Computed values

When Mo3B2 (P4/mbm) is measured, a = 6, c = 3.1 Å (tetragonal). Within r2SCAN, Mo3B2 (space group P4/mbm) is found to have a unit cell dimension a of 6.009 Å and a c lattice constant of 3.147 Å. The Ge_{As} defect (site 2 of 5) in trigonal Al6As5Sb (space group P3m1, trigonal) (5% Ge substitution) was studied in PBE, where its unit cell dimension a equals 4.101 Å, its c lattice constant equals 20.26 Å, its mean distance between the dopant and its 4 nearest neighbours equals 2.451 Å and its relative change in volume per atom equals -0.034 %. Within PBE, a thin (0001)-oriented layer of BiRb3 (thickness ≈ 12 Å) is found to have an EA of 2.1 eV. The C_{N} defect (next to 3 Hf and 3 Ti) in trigonal TiZrHfN3 (space group P3m1, trigonal) (substitution level 1/12) was studied in PBEsol, where its substitution energy equals 1.7 eV. Within SevenNet-0 (machine-learned potential), the (110) face of vacancy-ordered double perovskite PtCs2Br6 (15.0 Å slab) is found to have a γ_surf of 0.1 J/m2. Within PBE+D3(BJ), orthorhombic LaCeTe6 (space group Amm2, orthorhombic) is found to have a volume of 30 A^3/atom. A neutral N vacancy (site 2 of 2) in beta-Si3N4 (space group P63/m) (28-atom cell) was studied in r2SCAN, where its average outward displacement of the defect's nearest neighbors equals -0.099 Å and its maximum change in position of a host atom equals 0.206 Å. I substituting for Se (next to 3 W) in TaWS2Se2 (space group P3m1) (1 in 8) was studied in r2SCAN (remark: doubtful: it includes the strain energy of another functional's geometry), where its substitution energy equals 1.6 eV.